{"formula": "NiRh2", "sg": "C2/m", "case": "using the Co2Ni cell parameters", "xc": "r²SCAN", "net magnetic moment [μB/atom]": 0.38}
{"formula": "Ir3Ru13", "sg": "P4/mmm", "xc": "GGA-PBEsol", "net magnetic moment [μB/atom]": 0.52}
{"formula": "VNi2AuS4", "sg": "P-42m", "xc": "N12", "net magnetic moment [μB/atom]": 0.17}
{"formula": "CoTiSr4O8", "sg": "Cmmm", "xc": "SOGGA11", "net magnetic moment [μB/atom]": 0.07}
{"formula": "SnNi4Nd", "sg": "Cmmm", "xc": "GGA-PBEsol", "net magnetic moment [μB/atom]": 0.53}
{"formula": "Co3Pd", "sg": "P-6m2", "case": "spins ferromagnetic", "xc": "WC", "net magnetic moment [μB/atom]": 1.34}
{"formula": "RuCrSb2", "sg": "Pmc21", "xc": "v2-sregTM", "net magnetic moment [μB/atom]": 0.75}
{"formula": "nickel", "case": "ε_biax = +1.5% in the (110) plane, all other strains zero", "expt.": "unstrained Ni (fcc, Fm-3m): saturation moment per atom 0.62 μB", "xc": "OFR2", "net magnetic moment [μB/atom]": 0.68}
{"formula": "Mn6FeGaO2", "sg": "Fm-3m", "xc": "rMS-RPBEl", "net magnetic moment [μB/atom]": 2.11}
{"formula": "CoScC", "sg": "P4_2/mmc", "case": "↑↓↑↓ spin stacking of (100) planes", "xc": "WC", "remark": "doubtful", "net magnetic moment [μB/atom]": 0.00}
{"formula": "CoRhCl6", "sg": "R-3", "case": "at 6 GPa", "xc": "r2SCAN+SOC", "remark": "doubtful: the run may have ended in a false, metastable or unconverged electronic or spin state", "net magnetic moment [μB/atom]": 0.48}
{"formula": "Ir4Fe3Si", "sg": "I4/mmm", "xc": "optB86b-vdW", "remark": "not the ground state", "net magnetic moment [μB/atom]": 0.99}